Task: estimate the LAK result for TiRu$_3$CN$_3$ [P3m1, No. 156] (remark: doubtful: it includes the strain energy of another functional's geometry).
Answer: formation energy per atom 0.09 eV/atom

Task: estimate the PBE+U result for ZnGeAs$_2$ [Pna2$_1$, No. 33].
Answer: computed minimum direct band gap 0.171 eV
When ZnGeAs2 (chalcopyrite, I-42d) is measured, the band gap is 1.15 eV (300 K).

Q: What does HSE06 give for SiPBr [Ima2, No. 46]?
A: The computed minimum direct band gap is 1.944 eV.

Task: estimate the PBE result for AuIn$_4$ [Ccce, No. 68].
Answer: distance from gold to the furthest atom in its first coordination sphere 2.904 angstrom

Task: estimate the PBE0 result for Ca$_2$ScNbO$_6$ [P4/mmm, No. 123] (at the lattice parameters of Pb$_2$ScNbO$_6$).
Answer: computed band gap 3.31 eV

Task: estimate the r2SCAN+D3(BJ) result for 2H-AlN (uniaxially strained by -2.4% along [11$\bar{2}$0], zero transverse strain).
Answer: computed minimum direct band gap 5.146 eV
In experiments on unstrained AlN (adamantine, P63mc), the band gap is 6.2 eV (300 K).

Q: What does PBEsol give for Ta$_3$Nb$_4$P$_7$ [C2/m, No. 12]?
A: The volume is 15.5 Å³/atom.

Task: estimate the optB88-vdW result for BaMnO3 [R3m] (+1.5% biaxial strain in the (0001) plane).
Answer: magnetization M 0.20 μB/atom